{"compound": "amorphous In-Ga-Zn oxide (In:Ga:Zn = 5:1:6)", "system": "Zn atom (bonded to 4 O; 2.53 Å from the defect) at interstitial H (charge -1; as a hydroxyl; nearest metals Zn at 2.4 Å, Zn at 2.5 Å, In at 2.7 Å, Zn at 2.9 Å and Zn at 3.3 Å)", "method": "r²SCAN", "remark": "not checked against measurements; a learned potential made the glass; it may ionize in a larger cell; metals trap two of the electrons, and in HSE06 such forms are almost never as stable as charge +1; without the cell's charged background, about 0.2 eV higher per unit of positive charge; with the core hole its sign may differ", "initial-state Zn 1s core-level binding energy shift relative to the Zn average in the defect-free film [eV]": 0.47, "Zn 1s binding energy shift in the initial-state approximation, relative to the same atom without the defect [eV]": 0.10}
{"compound": "amorphous In-Zn oxide (In:Zn = 1:2)", "system": "Zn atom (bonded to 4 O; 3.87 Å from the defect) at an O vacancy holding two H (charge +2; as one H on metal and a hydroxyl; the missing O was bonded to 2 In and 2 Zn; nearest metals Zn at 1.9 Å, In at 2.0 Å, In at 2.3 Å, Zn at 3.0 Å and Zn at 3.5 Å)", "method": "r²SCAN", "remark": "not checked against measurements; a learned potential made the glass; without the cell's charged background, about 0.2 eV higher per unit of positive charge; with the core hole its sign may differ", "initial-state Zn 1s core-level binding energy shift relative to the Zn average in the defect-free film [eV]": -0.12, "Zn 1s binding energy shift in the initial-state approximation, relative to the same atom without the defect [eV]": 0.11}
{"compound": "amorphous In-Zn oxide (In:Zn = 1:1)", "system": "Zn atom (bonded to 3 O and 1 H; to 4 O without the defect; 1.89 Å from the defect) at an O vacancy holding one H (charge +1; as H on metal; the missing O was bonded to 2 In and 1 Zn; nearest metals Zn at 1.9 Å, In at 1.9 Å, In at 2.1 Å, Zn at 3.4 Å and Zn at 3.5 Å)", "method": "r²SCAN", "remark": "not checked against measurements; a learned potential made the glass; without the cell's charged background, about 0.2 eV higher per unit of positive charge; with the core hole its sign may differ", "initial-state Zn 1s core-level binding energy shift relative to the Zn average in the defect-free film [eV]": 0.74, "Zn 1s binding energy shift in the initial-state approximation, relative to the same atom without the defect [eV]": 1.13}
{"compound": "amorphous InGaZnO4 of low density (5.53 g/cm³)", "system": "Zn atom (bonded to 4 O; 3.53 Å from the defect) at an O vacancy (charge +2; the missing O was bonded to 1 In, 1 Ga and 1 Zn; nearest metals Zn at 2.4 Å, In at 2.5 Å, Ga at 2.7 Å, Zn at 3.0 Å and In at 3.2 Å)", "method": "r²SCAN", "remark": "not checked against measurements; a learned potential made the glass; without the cell's charged background, about 0.2 eV higher per unit of positive charge; with the core hole its sign may differ", "initial-state Zn 1s core-level binding energy shift relative to the Zn average in the defect-free film [eV]": 0.06, "Zn 1s binding energy shift in the initial-state approximation, relative to the same atom without the defect [eV]": -0.07}
{"compound": "amorphous multicomponent oxide with In, Ga and Zn cations in a mole ratio of 1:1:4", "system": "Zn atom (bonded to 4 O; 2.87 Å from the defect) at interstitial H (charge -1; as H on metal; nearest metals Zn at 1.6 Å, Zn at 1.7 Å, Zn at 2.9 Å, Ga at 3.2 Å and In at 3.5 Å)", "method": "r²SCAN", "remark": "not checked against measurements; a learned potential made the glass; usually not the lowest form at this charge; includes a lasting rearrangement of the glass; without the cell's charged background, about 0.2 eV higher per unit of positive charge; with the core hole its sign may differ", "initial-state Zn 1s core-level binding energy shift relative to the Zn average in the defect-free film [eV]": 0.59, "Zn 1s binding energy shift in the initial-state approximation, relative to the same atom without the defect [eV]": -0.08}
{"compound": "a-InZnO (In:Zn = 1:3)", "system": "Zn atom (bonded to 4 O; 3.92 Å from the defect) at an O vacancy (charge 0; the missing O was bonded to 1 In and 3 Zn; nearest metals Zn at 1.6 Å, Zn at 1.8 Å, In at 1.9 Å, Zn at 3.1 Å and Zn at 3.2 Å)", "method": "r²SCAN", "remark": "not checked against measurements; a learned potential made the glass; it may ionize in a larger cell; with the core hole its sign may differ", "initial-state Zn 1s core-level binding energy shift relative to the Zn average in the defect-free film [eV]": 0.18, "Zn 1s binding energy shift in the initial-state approximation, relative to the same atom without the defect [eV]": 0.07}
{"compound": "amorphous multicomponent oxide with In, Ga and Zn cations in a mole ratio of 3:1:2", "system": "Zn atom (bonded to 4 O; 3.85 Å from the defect) at an O vacancy holding one H (charge +1; as H on metal; the missing O was bonded to 3 In and 1 Zn; nearest metals Zn at 1.7 Å, In at 2.2 Å, In at 2.5 Å, In at 2.6 Å and In at 3.4 Å)", "method": "r²SCAN", "remark": "not checked against measurements; a learned potential made the glass; includes a lasting rearrangement of the glass; without the cell's charged background, about 0.2 eV higher per unit of positive charge; with the core hole its sign may differ", "initial-state Zn 1s core-level binding energy shift relative to the Zn average in the defect-free film [eV]": 0.43, "Zn 1s binding energy shift in the initial-state approximation, relative to the same atom without the defect [eV]": 0.01}
{"compound": "amorphous In-Ga-Zn oxide (In:Ga:Zn = 1:3:6)", "system": "Zn atom (neighbours O at 1.84, 1.91 and 1.95 Å; nearest metal Zn at 2.90 Å; 2.45 Å from the defect) at an O vacancy (charge +2; the missing O was bonded to 1 In, 1 Ga and 1 Zn; nearest metals Ga at 2.3 Å, Zn at 2.4 Å, In at 2.5 Å, Ga at 2.7 Å and Zn at 3.2 Å)", "method": "r²SCAN", "remark": "not checked against measurements; a learned potential made the glass; without the cell's charged background, about 0.2 eV higher per unit of positive charge; with the core hole its sign may differ", "initial-state Zn 1s core-level binding energy shift relative to the Zn average in the defect-free film [eV]": 0.81, "Zn 1s binding energy shift in the initial-state approximation, relative to the same atom without the defect [eV]": 0.72}
{"compound": "amorphous multicomponent oxide with In, Ga and Zn cations in a mole ratio of 1:1:2", "system": "Zn atom (bonded to 4 O; 3.78 Å from the defect) at an O vacancy holding one H (charge +1; as H on metal; the missing O was bonded to 1 In, 1 Ga and 2 Zn; nearest metals Zn at 2.0 Å, Zn at 2.0 Å, In at 2.2 Å, Ga at 2.5 Å and Zn at 3.4 Å)", "method": "r²SCAN", "remark": "not checked against measurements; a learned potential made the glass; without the cell's charged background, about 0.2 eV higher per unit of positive charge; with the core hole its sign may differ", "initial-state Zn 1s core-level binding energy shift relative to the Zn average in the defect-free film [eV]": -0.15, "Zn 1s binding energy shift in the initial-state approximation, relative to the same atom without the defect [eV]": 0.06}
{"compound": "amorphous In-Ga-Zn oxide (In:Ga:Zn = 1:2:1)", "system": "Zn atom (bonded to 4 O; to 5 O without the defect; 3.99 Å from the defect) at an O vacancy (charge +2; the missing O was bonded to 1 In and 2 Ga; nearest metals Ga at 2.1 Å, In at 2.4 Å, Ga at 2.5 Å, Ga at 3.2 Å and Ga at 3.4 Å)", "method": "r²SCAN", "remark": "not checked against measurements; a learned potential made the glass; without the cell's charged background, about 0.2 eV higher per unit of positive charge; with the core hole its sign may differ", "initial-state Zn 1s core-level binding energy shift relative to the Zn average in the defect-free film [eV]": 0.39, "Zn 1s binding energy shift in the initial-state approximation, relative to the same atom without the defect [eV]": 0.10}
{"compound": "amorphous Ga-Zn oxide (Ga:Zn = 1:2)", "system": "Zn atom (bonded to 4 O; 2.50 Å from the defect) at interstitial H (charge +1; as a hydroxyl; nearest metals Ga at 2.4 Å, Zn at 2.5 Å, Zn at 2.5 Å, Zn at 2.6 Å and Zn at 2.8 Å)", "method": "r²SCAN", "remark": "not checked against measurements; a learned potential made the glass; includes a lasting rearrangement of the glass; without the cell's charged background, about 0.2 eV higher per unit of positive charge; with the core hole its sign may differ", "initial-state Zn 1s core-level binding energy shift relative to the Zn average in the defect-free film [eV]": -0.11, "Zn 1s binding energy shift in the initial-state approximation, relative to the same atom without the defect [eV]": 0.40}
{"compound": "amorphous Ga-Zn oxide (Ga:Zn = 2:1)", "system": "Zn atom (bonded to 3 O and 1 H; to 4 O without the defect; 1.80 Å from the defect) at interstitial H (charge -1; as H on metal; nearest metals Ga at 1.6 Å, Zn at 1.8 Å, Ga at 2.9 Å, Ga at 3.2 Å and Zn at 3.2 Å)", "method": "r²SCAN", "remark": "not checked against measurements; a learned potential made the glass; usually not the lowest form at this charge; includes a lasting rearrangement of the glass; without the cell's charged background, about 0.2 eV higher per unit of positive charge; with the core hole its sign may differ", "initial-state Zn 1s core-level binding energy shift relative to the Zn average in the defect-free film [eV]": 0.78, "Zn 1s binding energy shift in the initial-state approximation, relative to the same atom without the defect [eV]": 0.65}
{"compound": "amorphous In-Ga-Zn oxide (In:Ga:Zn = 2:1:2)", "system": "Zn atom (bonded to 4 O; 3.81 Å from the defect) at an O vacancy holding one H (charge -1; as H on metal; the missing O was bonded to 2 Ga and 1 Zn; nearest metals Zn at 1.7 Å, Ga at 1.8 Å, Ga at 2.6 Å, Zn at 2.9 Å and In at 3.2 Å)", "method": "r²SCAN", "remark": "not checked against measurements; a learned potential made the glass; it may ionize in a larger cell; metals trap two of the electrons, and in HSE06 such forms are almost never as stable as charge +1; includes a lasting rearrangement of the glass; without the cell's charged background, about 0.2 eV higher per unit of positive charge; with the core hole its sign may differ", "initial-state Zn 1s core-level binding energy shift relative to the Zn average in the defect-free film [eV]": 0.49, "Zn 1s binding energy shift in the initial-state approximation, relative to the same atom without the defect [eV]": 0.28}
{"compound": "amorphous multicomponent oxide with In, Ga and Zn cations in a mole ratio of 4:2:3", "system": "Zn atom (bonded to 4 O; 2.56 Å from the defect) at interstitial H (charge +1; as a hydroxyl; nearest metals Zn at 2.2 Å, Zn at 2.6 Å, In at 2.6 Å, In at 2.7 Å and In at 2.8 Å)", "method": "r²SCAN", "remark": "not checked against measurements; a learned potential made the glass; without the cell's charged background, about 0.2 eV higher per unit of positive charge; with the core hole its sign may differ", "initial-state Zn 1s core-level binding energy shift relative to the Zn average in the defect-free film [eV]": 0.08, "Zn 1s binding energy shift in the initial-state approximation, relative to the same atom without the defect [eV]": 0.34}
{"compound": "amorphous Ga-Zn oxide (Ga:Zn = 1:5)", "system": "Zn atom (bonded to 4 O; 2.66 Å from the defect) at interstitial H (charge -1; as a hydroxyl; nearest metals Zn at 2.2 Å, Ga at 2.3 Å, Zn at 2.5 Å, Zn at 2.6 Å and Zn at 2.7 Å)", "method": "r²SCAN", "remark": "not checked against measurements; a learned potential made the glass; metals trap two of the electrons, and in HSE06 such forms are almost never as stable as charge +1; includes a lasting rearrangement of the glass; without the cell's charged background, about 0.2 eV higher per unit of positive charge; with the core hole its sign may differ", "initial-state Zn 1s core-level binding energy shift relative to the Zn average in the defect-free film [eV]": -0.19, "Zn 1s binding energy shift in the initial-state approximation, relative to the same atom without the defect [eV]": -0.21}
{"compound": "a-InZnO (In:Zn = 1:5)", "system": "Zn atom (bonded to 4 O; 3.68 Å from the defect) at an O vacancy holding two H (charge +2; as one H on metal and a hydroxyl; the missing O was bonded to 1 In and 3 Zn; nearest metals Zn at 1.9 Å, Zn at 2.2 Å, In at 2.3 Å, Zn at 2.8 Å and Zn at 3.1 Å)", "method": "r²SCAN", "remark": "not checked against measurements; a learned potential made the glass; without the cell's charged background, about 0.2 eV higher per unit of positive charge; with the core hole its sign may differ", "initial-state Zn 1s core-level binding energy shift relative to the Zn average in the defect-free film [eV]": -0.17, "Zn 1s binding energy shift in the initial-state approximation, relative to the same atom without the defect [eV]": -0.02}